Calculated properties

OH- and NH-terminated β-Si3N4(0001) (6.0 OH/nm², 6.0 NH/nm²), acetylacetone (enol) adsorbed, cell footprint 1.50 nm², gas pressure set to 10 Pa
functional: transition-state theory on rev-vdW-DF2//r2SCAN+rVV10
remark: not checked against measurements; the slab has a lower form
log10 θeq of the intact molecule at 250 °C, neglecting reactions: -7.2

S⁻ formation from gas-phase SiS by electron attachment with loss of atomic Si
functional: ωB97M-V//ωB97X-D3(BJ)
remark: not checked against measurements
0 K thermochemical threshold energy: 4.26 eV